First-principles data

Formula & Symmetry & Case & Functional & Remark & Result \\
\hline
zinc-blende Si0.5Ge0.5 & - & (1 1 0)-oriented surface, d_slab = 3.9 Å, hydrogen termination & DFT-PBE & - & computed minimum direct energy gap 2.269 eV \\
Hf2ZrTiN4 & C2/m & (010) surface, 7.9 Å film & DFT (r2SCAN) & - & surface energy σ 2.86 J m-2 \\
GeSb2Te4 (GST-124) & R-3m & neutral Te-on-Ge antisite, 28 atoms per supercell & DFT (r2SCAN) & doubtful: the average over energy may be far from the value at the Fermi level itself, and can even change the other way & electronic density of states near the Fermi level (within about 0.4 eV) 0.453 states/eV per atom \\
inverse Heusler CoMn2Si & - & - & DFT (LDA) & doubtful & magnetic moment 0.75 μ_B/atom \\